First-principles data

Ta$_6$NiZn [#200], Cd-for-Zn substitution, 1 in 4 by DFT-PBEsol => substitutional energy 0.86 eV
NaTlO$_2$ [#166], Cd-for-Tl substitution, 1 in 7 by MACE-MPA-0 (machine-learned potential) => substitutional energy -0.06 eV
In$_4$Sn$_3$Pb [#121], As-for-Pb substitution, 1 in 4 by PET-OMAD-S (machine-learned potential) => substitutional energy -0.22 eV
ScTiN$_2$ [#59], In-for-Ti substitution, 1 in 8 by SevenNet-l3i5 (machine-learned potential) => substitutional energy 5.00 eV
SrPd2Ge2 [I4/mmm], As substituting for Ge, 1 in 10 by PET-MAD-S 1.6 (machine-learned potential) => substitutional energy -0.39 eV
AsSbSe3 [Pnma], Mg substituting for Sb, 1 in 8 by DFT (LDA) (remark: doubtful: it includes the strain energy of another functional's geometry) => substitutional energy -1.38 eV
SnGeSe$_2$ [#31], As-for-Se substitution (next to 3 Ge), 1 in 16 by rVV10 => substitutional energy 1.27 eV
TiSe$_2$O$_6$ [#14], Sb-for-Ti substitution, 1 in 4 by DFT-PBE (remark: doubtful) => substitutional energy 5.96 eV
Bi$_2$SbSe$_3$ [#164], Ge-for-Sb substitution, 1 in 4 by DFT-PBEsol => substitutional energy 0.01 eV
ZnCl$_2$ [#137], Sb-for-Zn substitution, 1 in 8 by SevenNet-l3i5+D3(BJ) (machine-learned potential) => substitutional energy 1.99 eV
rock-salt TiN, C-for-N substitution, 1 in 16 by SevenNet-l3i5 (machine-learned potential) => substitutional energy 1.70 eV
WSe$_2$, vanadium-for-W substitution in a sheet, 1 in 12 by DFT (LDA) => substitutional energy -0.20 eV
WMoSeTe$_3$ [#156], As-for-Te substitution (site 2 of 3), 1 in 12 by rev-vdW-DF2 => substitutional energy 0.60 eV
In2AsP [P-4m2], Si substituting for As, 1 in 8 by PET-OMAD-S (machine-learned potential) => substitutional energy 1.34 eV
MgAgSb [#216], Si-for-Sb substitution, 1 in 8 by DFT-PBEsol (remark: doubtful) => substitutional energy 0.69 eV
LiTi$_3$S$_6$ [#164], vanadium-for-Ti substitution (site 1 of 2), 1 in 12 by PBE+D3(BJ) => substitutional energy 1.47 eV
LaRu2Al2B [P4/mmm], Pt substituting for Ru, 1 in 8 by DFT-PBEsol => substitutional energy -0.34 eV
SnGeBi4Te8 [P-1], Sb substituting for Te (site 2 of 4), 1 in 16 by SevenNet-0 (machine-learned potential) (remark: doubtful: it includes the strain energy of another functional's geometry) => substitutional energy 0.73 eV
GeSi5 [I-4m2], As substituting for Si (site 1 of 3), 1 in 25 by SevenNet-0 (machine-learned potential) => substitutional energy -0.10 eV
Ti$_6$CN$_5$ [#2], O-for-N substitution (site 1 of 3), 1 in 10 by DFT-PBEsol => substitutional energy -1.54 eV
ZrSn$_2$S$_6$, In-for-Sn substitution in a sheet, 1 in 6 by DFT-PBE => substitutional energy 0.68 eV
SrGaAl$_2$Si [#164], Au-for-Ga substitution, 1 in 8 by DFT-PBEsol (remark: doubtful: it includes the strain energy of another functional's geometry) => substitutional energy -0.69 eV
ZnInAlS$_4$ [#160], Sn-for-In substitution, 1 in 4 by DFT-PBE => substitutional energy 0.85 eV
MgZn$_2$Te$_3$ [#44], In-for-Zn substitution, 1 in 10 by AM05 (remark: doubtful: it includes the strain energy of another functional's geometry) => substitutional energy 1.04 eV